DFT (PBEsol) predicts that a (0 1 1) slab of Zr3P (Pnma) has a surface energy of 2.02 J/m².

r2SCAN meta-GGA gives a (1 3 0) slab of HoCoNi2Be2 (Cmmm) a surface energy of 2.30 J/m².

r2SCAN meta-GGA gives a (1 1 0) slab of ordered In0.75Ga0.25N (Pmn2_1) a surface energy of 1.59 J/m².

r2SCAN meta-GGA predicts that a (10-10) slab of TaNiB (P-62m) (no spin) has a surface energy of 3.40 J/m².